HSE run on ZB GaAs, interstitial N (N_i), charge 0, spin 1/2, about C2v symmetry, nucleus: As with 4 Ga at 2.47 to 2.56 Å, 3.88 Å from the atom with the most spin, mean of 2 alike finished: eQV_zz/h at the ⁷⁵As nucleus = 9.49 MHz, asymmetry parameter of the electric-field-gradient (EFG) tensor = 0.48, spin density integrated over the atom's Voronoi cell = 0.009 electrons, s-orbital spin population in the atom's PAW sphere = 0.002 electrons, p-orbital spin population in the atom's PAW sphere = 0.001 electrons